DFT results

formula & space group & system & theory & remark & result \\
\hline
tetragonal MgAgZn$_{2}$ & I4/mmm & aluminum-on-zinc substitution, 1 of 16 replaced & r2SCAN & - & average distance from the dopant site to its 12 nearest neighbors 2.842 Å; relative change in mean atomic volume 0.522 % \\
TiRh3 & Pm-3m & Cu substituting for Rh, 16.7% Cu & r2SCAN & - & average distance from the dopant site to its 12 nearest neighbors 2.689 Å; relative change in mean atomic volume -1.522 % \\
AgAl5 & P3m1 & Ge substituting for Al (site 6 of 10), 1 in 40 & r2SCAN & doubtful: the cell, or its vacuum, may be too small for this result & average distance from the dopant site to its 12 nearest neighbors 2.849 Å \\
rhombohedral LaAlO$_{3}$ & - & scandium-on-lanthanum substitution, 1 of 8 replaced & HSE06 & doubtful: the result may have an error that comes from the set-up or the analysis & average distance from the dopant site to its 12 nearest neighbors 2.616 Å \\